1. Zr₄NiGa intermetallic (P4/mcc): DFT (PBEsol) DOS within ~0.4 eV of EF 1.225 states/eV per atom, single-crystal elastic constant C11 172.7 GPa, single-crystal elastic constant C12 107.0 GPa, single-crystal elastic constant C13 92.48 GPa, single-crystal elastic constant C33 156.5 GPa, single-crystal elastic constant C44 23.77 GPa